Calculated properties

rhombohedral Li<sub>2</sub>RuGa<sub>3</sub> (R-3m); r²SCAN; density of electronic states g(E) within roughly 0.4 eV on either side of the Fermi level 0.303 states/eV per atom; ω<sub>max</sub>(Γ) of the simulation cell 356.3 1/cm
cubic VCr<sub>7</sub> (Pm-3); LDA (VWN); density of electronic states g(E) within roughly 0.4 eV on either side of the Fermi level 0.887 states/eV per atom